Calculated properties

| Compound | Case | Theory | Remark | Ligand uptake energy (negative = exothermic) [eV] |
|---|---|---|---|---|
| fluorinated monoclinic ZrO2(-111) surface at a F coverage of 18.0 nm⁻² | reaction Zr(NMe2)* + F* + Ga(NMe2)3(g) → Zr(NMe2)2* + GaF(NMe2)2(g) at a top Zr atom (originally bonded to already come out onto the surface, 6.4 Å from its site, and has 6 F), 1.33 nm² supercell with the surface rebuilt | ωB97M-V//r²SCAN+rVV10 | not checked against measurements; includes a rearrangement of the surface; the surface has many rebuilt forms, and lower ones may exist; the surface is metastable, as it has a lower form | 0.26 |
| fluorinated monoclinic HfO2(-111) surface at a F coverage of 18.3 nm⁻² | reaction Hf* + F* + CH3COOH(g) → Hf(CH3COO)* + HF(g) at a top Hf atom (originally bonded to already come out onto the surface, 6.3 Å from its site, and has 6 F), 1.31 nm² supercell with the surface rebuilt | RPBE//r²SCAN+rVV10 | not checked against measurements; a state may be metastable; the surface has many rebuilt forms, and lower ones may exist; the surface is metastable, as it has a lower form | 1.09 |
| bare bixbyite Y2O3(111) | reaction Y(tfac)* + Htfac(g) → Y(tfac)2* + H* (on O) (tfac = trifluoroacetylacetonate) at a top Y atom (originally bonded to 5 O), 1.94 nm² cell | r²SCAN+rVV10 | not checked against measurements; a state may be metastable | -2.22 |
| bare amorphous Al2O3 | reaction Al(CF3COO)* + CF3COOH(g) → Al(CF3COO)2* + H* (on O) at a top Al atom (originally bonded to 3 O), 1.11 nm² cell | r²SCAN+rVV10 | not checked against measurements; one patch of a glass that a learned potential made | -3.12 |
| β-ZrF4 (100) surface | reaction Zr(Me2amd)* + F* + H(Me2amd)(g) → Zr(Me2amd)2* + HF(g) (Me2amd = N,N'-dimethylacetamidinate) at a top Zr atom (originally bonded to 6 F), 1.54 nm² surface cell | HSE06-D3(BJ)//r²SCAN+rVV10 | not checked against measurements; a state may be metastable | 0.37 |
| bare wurtzite ZnO(10-10) | reaction Zn* + Hacac(g) → Zn(acac)* + H* (on O) at a top Zn atom (originally bonded to 3 O), 1.34 nm² cell | rev-vdW-DF2//r²SCAN+rVV10 | not checked against measurements | -2.06 |
| fluorinated rutile SnO2(110), with 9.3 F per nm² | reaction Sn* + F* + Hhfac(g) → Sn(hfac)* + HF(g) at a top Sn atom (originally bonded to 5 O and 1 F), 1.29 nm² cell | r²SCAN+rVV10 | not checked against measurements; sensitive to the slab's thickness | 0.27 |
| GaF3(01-12) with a single extra GaF3 formula unit | reaction Ga(hfac)2* + F* + Hhfac(g) → Ga(hfac)3* + HF(g) at the added Ga atom (originally bonded to 6 F), 2.01 nm² surface cell | ωB97M-V//r²SCAN+rVV10 | not checked against measurements; a state may be metastable | 0.05 |
| five-coordinate site of α-AlF3(01-12) | reaction AlBr* + F* + SiBr4(g) → AlBr2* + SiFBr3(g) at a top Al atom (originally bonded to 5 F), 1.92 nm² surface cell | HSE06-D3(BJ)//r²SCAN+rVV10 | not checked against measurements; a state may be metastable | 0.06 |
| a-HfF4 | reaction HfBr* + F* + SiBr4(g) → HfBr2* + SiFBr3(g) at a top Hf atom (originally bonded to 6 F), 1.39 nm² surface cell | ωB97M-V//r²SCAN+rVV10 | not checked against measurements; one site of one small amorphous model | -0.29 |
| (110) face of rutile TiO2 without adsorbates | reaction Ti(acac)2* + Hacac(g) → Ti(acac)3* + H* (on O) at a top Ti atom (originally bonded to 5 O), 1.15 nm² surface cell | rev-vdW-DF2//r²SCAN+rVV10 | not checked against measurements; a state may be metastable; crowded by its periodic images; sensitive to the slab's thickness | -1.01 |
| NiCl2(10-14) | reaction Ni(OH)* + Cl* + H2O(g) → Ni(OH)2* + HCl(g) at a top Ni atom (originally bonded to 5 Cl), 1.44 nm² surface cell | RPBE//r²SCAN+rVV10 | not checked against measurements | 0.38 |